According to r2SCAN, CFe6N [R-3] has a volume of 10.2 Å³ per atom.
According to r2SCAN+rVV10, AuCl4Fr [C2/c] has a distance to the next valence band of 0.00 eV.
At the r2SCAN level, CoNi9Pt2 [P4/mmm] shows a resistivity times mean free path along worst axis of 7.08 ×10⁻¹⁶ Ω m² and a spin polarisation of current of 40 %.
At the r2SCAN+rVV10 level, C3H8ON2 [Fdd2] shows an elastic constant (C11) of 14.4 GPa, an elastic constant (C12) of 10.9 GPa, an elastic constant (C13) of 5.9 GPa, an elastic constant (C22) of 16.0 GPa, an elastic constant (C23) of 3.8 GPa and an elastic constant (C33) of 57.7 GPa.
At the r2SCAN level, Co2CrS4 [Imma] shows a mean Bader charge (Co) of 0.88 e, a mean Bader charge (Cr) of 1.40 e and a mean Bader charge (S) of -0.79 e.
According to r2SCAN+U, Ba3FeO5 [Pnma] has a mean Bader basin volume (Ba) of 23.7 Å³, a mean Bader basin volume (Fe) of 8.4 Å³ and a mean Bader basin volume (O) of 15.7 Å³.
At the r2SCAN level, Ga2Rh2Sr [I4/mmm] shows an interband ε2 (3 eV) of 9.6 and an interband ε2 (5 eV) of 4.2.
According to r2SCAN, Mo14VW [Cmmm] has a mean interband ε2 from 800 to 2500 nm of 23.